Within RPBE//rev-vdW-DF2, the reaction Ru(C6H6)(tmm)* → Ru(C6H6)* + tmm* on Ru(0001) precovered with 7.5 NH per nm² (1.59 nm² cell, tmm: trimethylenemethane) (remark: the layer has a lower arrangement that the search missed; the barrier may be too high, as the path starts above the reactants' lowest state) is found to have an apparent activation barrier, referenced to the gas-phase reactant of 3.63 eV. Within r2SCAN+rVV10//rev-vdW-DF2, the reaction IrCl(CO)3* → Ir(CO)3* + Cl* on Al/Ir-terminated IrAl(110) precovered with 3.9 C2H5 per nm² (1.02 nm² cell) (remark: the same calculation in rev-vdW-DF2 missed its lab check on clean surfaces' barriers; the saddle has no imaginary mode on a rigid slab; any barrier to entering the layer is left out) is found to have an apparent activation barrier, referenced to the gas-phase reactant of -3.13 eV. Within optB88-vdW//rev-vdW-DF2, the reaction Mo((CH3)3CN)2Cl2* → Mo(CH3C(CH2)(CH3)N)((CH3)3CN)Cl2* + H* on Mo(110) precovered with 3.4 C2H5 per nm² (lateral cell area: 1.75 nm²) (remark: the same calculation in rev-vdW-DF2 missed its lab check on clean surfaces' barriers) is found to have an apparent activation barrier, referenced to the gas-phase reactant of -3.36 eV and a ΔETS relative to the clean surface (gas-phase reference for both) of 1.37 eV. Within optB88-vdW//rev-vdW-DF2, the reaction Ir(EtCp)(cod)* → Ir(cyclo[C(CHCH3)CHCHCHCH])(cod)* + H* on Ir(211) precovered with 1.1 (EtCp) per nm² (1.82 nm² cell, cod: 1,5-cyclooctadiene) (remark: the same calculation in rev-vdW-DF2 missed its lab check on clean surfaces' barriers; the layer rearranges into a higher form than its reference, and a lower one may exist; the search may have missed a lower arrangement of the layer; any barrier to entering the layer is left out) is found to have an apparent activation barrier, referenced to the gas-phase reactant of -2.73 eV. Within rev-vdW-DF2, the cleavage of CH3OH* into CH2OH* and H* on the (111) face of rhodium predosed with 2.5 Me-amd per square nanometre (1.57 nm² cell, Me-amd: N,N'-dimethylacetamidinate) (remark: this method missed its lab check on clean surfaces' barriers; any barrier to entering the layer is left out) is found to have an apparent activation barrier, referenced to the gas-phase reactant of 0.08 eV. Within optB88-vdW//rev-vdW-DF2, SiHCl3* dissociation into SiHCl2* and Cl* on Si-terminated TaSi2(10-12) with 7.9 preadsorbed Br atoms per nm² (lateral cell area: 1.53 nm²) (remark: the same calculation in rev-vdW-DF2 missed its lab check on clean surfaces' barriers; the layer has a lower arrangement that the search missed; the surface itself rearranges; the layer rearranges into a higher form than its reference, and a lower one may exist; may include a further rebuilding of the surface; only an estimate, as no saddle converged) is found to have an apparent activation barrier, referenced to the gas-phase reactant of 2.00 eV. Al(CH3)2Cl* dissociation into Al(CH3)2* and Cl* on Al-terminated Al3Ta(110) with 5.7 preadsorbed I atoms per nm² (lateral cell area: 1.4 nm²) was studied in RPBE//rev-vdW-DF2 (remark: the layer rearranges into a higher form than its reference, and a lower one may exist; any barrier to entering the layer is left out), where its apparent activation barrier, referenced to the gas-phase reactant equals 0.66 eV. bond scission Si3H8* → SiH3SiHSiH3* + H* on Ru/Si-terminated CsCl-structure RuSi(110) bearing 6.2 coadsorbed CO per nm² (lateral cell area: 0.97 nm²) was studied in rev-vdW-DF2 (remark: this method missed its lab check on clean surfaces' barriers; the barrier may be too high, as the path starts above the reactants' lowest state), where its apparent activation barrier, referenced to the gas-phase reactant equals -0.36 eV and its ΔETS relative to the clean surface (gas-phase reference for both) equals 2.83 eV.